First-principles data

[PBEsol+D3] Al₄Te₂SeS in No. 156 (remark: doubtful: it includes the strain energy of another functional's geometry): energy of formation = -0.5 eV per atom
[PBE] W₃AgS₃ in No. 176 (remark: doubtful: it includes the strain energy of another functional's geometry): energy of formation = -0.2 eV per atom
[rev-vdW-DF2] GeBi₂SeTe₃ in No. 160: energy of formation = -0.2 eV per atom
[PBE+D3(BJ)] TaReS2Se2 in P3m1: energy of formation = -0.6 eV per atom
[PBE+U] FeHfNb₂O₈ in No. 3: energy of formation = -3.1 eV per atom
[PBE+U] LiNi₂FeO₄ in No. 113: energy of formation = -1.3 eV per atom
[MACE-MPA-0 (machine-learned potential)] Ni₇Au in No. 225: energy of formation = 0.1 eV per atom
[revTPSS] In₂BAlSb₄ in No. 115 (remark: doubtful: it includes the strain energy of another functional's geometry): energy of formation = 0.2 eV per atom
[PBEsol] KTlAl2F8 in Cmmm: energy of formation = -3.1 eV per atom
[PW91] ZrHfSe4 in P-4m2 (remark: doubtful: it includes the strain energy of another functional's geometry): energy of formation = -1.1 eV per atom
[r2SCAN] W₂MoGe₃Si₃ in No. 107: energy of formation = -0.1 eV per atom
[WC] coesite (SiO₂) (remark: doubtful: it includes the strain energy of another functional's geometry): energy of formation = -2.8 eV per atom [observed: formation enthalpy = -907.6 kJ/mol (coesite, 298 K)]
[vdW-DF-cx] CuMnSb in No. 119 (remark: doubtful: it includes the strain energy of another functional's geometry): energy of formation = 0.3 eV per atom
[r2SCAN] TaNbSe₅ in No. 10: energy of formation = -0.5 eV per atom
[PBE+U] Ba₃Fe₂Si₄O₁₄ in No. 5: energy of formation = -3.0 eV per atom
[PBEsol] TaGe in No. 216: energy of formation = 1.1 eV per atom
[PET-OMat-S (machine-learned potential)] half-Heusler TmNiSb: energy of formation = -0.9 eV per atom
[LDA] NiRhCl₆ in No. 5: energy of formation = -0.9 eV per atom
[r2SCAN+D3(BJ)] zinc-blende ZnSe in F-43m: energy of formation = -0.8 eV per atom [observed: formation enthalpy = -163 kJ/mol (298 K)]
[PBE] CaGa₂P₂ in No. 194: energy of formation = -0.7 eV per atom
[PBEsol] TaRuCN in No. 156: energy of formation = -0.2 eV per atom
[r2SCAN] akimotoite (MgSiO₃) in No. 148: energy of formation = -3.0 eV per atom [observed: formation enthalpy = -1486.6 kJ/mol (ilmenite, 298 K)]
[PET-OMat-S (machine-learned potential)] GaAlBi₂ in No. 156: energy of formation = 0.1 eV per atom
[BLYP] Ta₆CN₂ in No. 149 (remark: doubtful: it includes the strain energy of another functional's geometry): energy of formation = -0.8 eV per atom
[vdW-DF2] YPd2Si2 in I4/mmm (remark: doubtful: it includes the strain energy of another functional's geometry): energy of formation = -0.6 eV per atom
[PBE] TaVSe₅ in No. 107: energy of formation = -0.2 eV per atom
[PBEsol] CoFe in No. 166: energy of formation = 0.1 eV per atom
[PBE+D3(BJ)] HfSnS₂Se₂ in No. 156: energy of formation = -1.0 eV per atom
[PET-MAD-S 1.6 (machine-learned potential)] AuPdZn₂ in No. 225: energy of formation = -0.4 eV per atom
[LDA] BaZrIn6 in P4/mmm (remark: doubtful: it includes the strain energy of another functional's geometry): energy of formation = -0.3 eV per atom
[PBE+U] MnFeV4O12 in C2: energy of formation = -2.3 eV per atom
[SevenNet-l3i5 (machine-learned potential)] HfZrN₂ in No. 123: energy of formation = -1.8 eV per atom